ordered ZnS0.5Se0.5 (space group P3m1), ε_[11-20] = +4.5%, uniaxial / PBE / mean transverse strain: -1.299 %
W6PdZn (space group P4/mmm), ε_[110] = -2.4%, uniaxial / PBE / mean transverse strain: 0.996 %
Cr4MnFeB4 (space group P4/m), ε_[001] = +1.5%, uniaxial / PBEsol / mean transverse strain: -0.426 %
ordered ZnS0.6Se0.4 (space group R3m), ε_[1-100] = -1%, uniaxial / PBE / mean transverse strain: 0.284 %
Pt6ZnSn (space group P4/mmm), ε_[001] = +2.4%, uniaxial / PBE / mean transverse strain: -0.837 %
RuCo2Si6 (space group P-3m1), ε_[0001] = -3%, uniaxial / PBEsol / mean transverse strain: 1.108 %
Hf5ZrN6 (space group P-62m), +1.5% uniaxial strain along [0001] / PBE / mean transverse strain: -0.276 %
SrPbZrTiO6 (space group P4mm), -3% uniaxial strain along [001] / PBEsol / mean transverse strain: 0.881 %
ordered Sn0.25Si0.25Ge0.5 (space group R3m), ε_[0001] = +2.4%, uniaxial / PBEsol / mean transverse strain: -0.455 %
InScGaAlO6 (space group R3), ε_[0001] = +0.75%, uniaxial / PBEsol / mean transverse strain: -0.178 %
SnBi2Te4 (space group I-4m2), -0.5% uniaxial strain along [001] / PBE / mean transverse strain: 0.018 %
PdAuSn2 (space group P-3m1), ε_[0001] = -0.75%, uniaxial / PBE / mean transverse strain: 0.261 %
AgCu2Sb (space group P3m1), ε_[11-20] = -1.5%, uniaxial / PBE / mean transverse strain: 0.736 %
InGa3Te4 (space group P3m1), -1% uniaxial strain along [1-100] / PBE+D3(BJ) / mean transverse strain: 0.230 %
quartz (silica) (space group P3_221), ε_[0001] = +3%, uniaxial / PBE / mean transverse strain: -0.240 %
hexagonal-diamond germanium (space group P6_3/mmc), ε_[11-20] = +1%, uniaxial / PBE / mean transverse strain: -0.175 %